Calculated properties

Q: What does DFT-r2SCAN give for Al on Hf's site next to interstitial Cu in monoclinic HfO2 (space group P21/c) (charge +2) (remark: such values missed their lab check)?
A: The initial-state ΔBE(O 1s) vs. defect-free crystal (single atom at r = 1.4 Å from defect center) is 1.66 eV, the initial-state ΔBE(O 1s) vs. defect-free crystal (single atom at r = 1.6 Å from defect center) is 1.67 eV, the initial-state ΔBE(O 1s) vs. defect-free crystal (single atom at r = 1.9 Å from defect center) is 0.21 eV, the initial-state ΔBE(O 1s) vs. defect-free crystal (single atom at r = 2.6 Å from defect center) is 0.29 eV, the O 1s BE shift vs. the defect-free crystal in the initial-state approximation (single atom 2.8 Å from the defect centre, 3rd highest in value of 3 environments at this distance) is -0.35 eV and the oxygen 1s initial-state chemical shift in binding energy, referenced to the perfect lattice, for the atom with the 2nd highest value among 3 distinct kinds lying 2.8 Å from the centre of the defect is 0.36 eV.